Simulation summary

Ta2WRu (space group Fm-3m); WC (remark: doubtful); density of states within about 0.4 eV of the Fermi level 0.476 states/eV per atom
Pt2ZnGa2 intermetallic (space group P-3m1); WC; density of states within about 0.4 eV of the Fermi level 0.309 states/eV per atom
Pd5AuCu2 intermetallic (space group I4/mmm); DFT-LDA; density of states within about 0.4 eV of the Fermi level 0.929 states/eV per atom
V2TaMoS8 (vanadium tantalum molybdenum sulfide) (space group Pmm2), As(S) center (site 4 of 4), site fraction 1/16; rVV10; density of states within about 0.4 eV of the Fermi level 0.507 states/eV per atom; net spin moment of the cell 0.001 μB; largest spin moment on one atom 0.001 μB